Task: estimate the PBEsol result for the band of the antisymmetric deformation of CH3 bonded to three Mo (2 modes per cell) at the reacting site before the step Me* + H* → CH4 (earlier: CH4 dissociates at a bond to H) on bare Mo(110) (1.1 nm² cell) (remark: not checked against measurements).
Answer: IIR per cell (E ⊥ surface) 17 km/mol

Q: What does DD-PBE0 on HSE06 geometries give for the (Cl(O)–Al(Zr)) defect complex in m-ZrO2 (charge +1, spin 1/2, on the O site with 3 Zr at a mean 2.09 Å, about C1 symmetry, nucleus: Zr with 7 O at 2.01 to 2.41 Å, 2.17 Å from the atom with the most spin) (remark: this charge is never the stable one)?
A: The CQ(⁹¹Zr) is -31.6 MHz and the integrated spin magnetization in the atom's Voronoi volume is -0.013 electrons.

Q: What does PBEsol give for the band of the Si-Ge stretch of GeH3 bonded to Si (mixed with the motion of the slab's own bonds; one mode per cell) at the reacting site after the step Ge2H6(g) → GeH3* + GeH3* (at the two atoms of one dimer (bare Si and bare Sn)) on Si(001)-2×1 with adsorbed H on all spectator sites (2.4 nm² surface cell) (remark: the product may have lower forms)?
A: The average length of the stretching bonds is 2.382 Å.

Q: What does PBEsol ΔSCF on r2SCAN geometries give for the (N(O)–Mg(Al)) defect complex in sapphire (Al2O3) (charge +2, atom: Mg with 5 O at 1.87 to 2.13 Å and 1 N at 2.13 Å, part of the defect) (remark: such values missed their lab check, which had only other elements; the frozen core may make Mg's shifts 10 to 20% too large)?
A: The Mg 2p core-level shift with respect to Mg_Al in the -1 charge state is 1.73 eV.